trigonal Se3TeTiW (P3m1) (-4.5% biaxial strain in the (0001) plane, other dimensions held) was studied in r²SCAN+D3(BJ), where its softest optical mode frequency at q = 0 (negative if unstable) equals 18.55 cm⁻¹.

Within HSE06 hybrid DFT, tetragonal Au4Si (I-42m) (-3% uniaxial strain along [110]) is found to have a softest optical mode frequency at q = 0 (negative if unstable) of 29.68 cm⁻¹.

Within DFT (PBEsol), tetragonal CuMnZn6 (P4/mmm) (-1% biaxial strain in the (001) plane) (remark: doubtful: it relaxed to a cell whose proportions differ from the given one's by over 8%) is found to have a softest optical mode frequency at q = 0 (negative if unstable) of 111.3 cm⁻¹.

tetragonal Ag4Rh (I4/m) (+1.2% uniaxial strain along [001]) was studied in PET-OMat-S (machine-learned potential), where its softest optical mode frequency at q = 0 (negative if unstable) equals 101.6 cm⁻¹.

trigonal Bi2Li3Tb (P-3m1) was studied in DFT (PBEsol), where its softest optical mode frequency at q = 0 (negative if unstable) equals 66.80 cm⁻¹.

rhombohedral AgF2Li (R-3m) was studied in DFT (PBEsol), where its softest optical mode frequency at q = 0 (negative if unstable) equals 89.52 cm⁻¹.

Within PET-MAD-S 1.6 (machine-learned potential), tetragonal PtWZr6 (I4/mmm) (-2.4% uniaxial strain along [110], other dimensions held) is found to have a softest optical mode frequency at q = 0 (negative if unstable) of 93.26 cm⁻¹.

Within r2SCAN meta-GGA, Cs3Au2I (P4/mmm) is found to have a softest optical mode frequency at q = 0 (negative if unstable) of 27.77 cm⁻¹.